DFT results

8H-ZnS; mBJ; computed Eg 3.75 eV; vs measured: band gap = 3.83 eV (8H)
GaKPH [P3m1, #156]; GW (G0W0@HSE06); computed Eg 3.43 eV
Ca2CdSe3 [Immm]; r²SCAN; computed Eg 0.77 eV
InSCl [R3m, #160]; DSH; computed Eg 4.02 eV
D022 Al3Nb, -2.4% equibiaxial strain in (110); HSE06; computed Eg 0.00 eV; vs measured: unstrained Al3Nb (phase not stated): band gap = 0 eV (metallic, no gap)
Ir3Ti [Pm-3m, #221], same cell size and shape as TiNi3; HSE06; computed Eg 0.00 eV
Sr4CaO5 [I4/m]; PBEsol; computed Eg 3.26 eV
Li3ClI2 [Imm2]; HSE06; computed Eg 5.18 eV